DFT results

Q: What does r2SCAN meta-GGA give for a Zn atom (bonded to 4 O; 3.93 Å from the defect) (the higher in shift of 2 such) at an O vacancy holding one H (charge +1; as H on metal; the missing O was bonded to 1 In, 1 Ga and 2 Zn; nearest metals Zn at 1.6 Å, In at 2.2 Å, Zn at 2.6 Å, Ga at 3.1 Å and In at 3.4 Å) in a-InGaZnO₄ (cooling rate 270 K/ps) (remark: not checked against measurements; a learned potential made the glass; includes a lasting rearrangement of the glass; without the cell's charged background, about 0.2 eV higher per unit of positive charge; with the core hole its sign may differ)?
A: The initial-state Zn 1s binding-energy shift (relative to its element's mean in the defect-free film) is -0.02 eV and the initial-state Zn 1s binding-energy shift (relative to the same atom without the defect) is -0.18 eV.